| Compound | Symmetry | Functional | Net magnetic moment [μB per atom] |
|---|---|---|---|
| ThCo<sub>2</sub>P<sub>2</sub> | I4/mmm, no. 139 | DFT (r2SCAN) | 0.00 |